First-principles data

The (001) surface of ZrTaSb (I4/mmm) (ending in Zr over Sb) was studied in DFT (r2SCAN), where its tensile surface stress averaged over directions equals -0.4 N/m.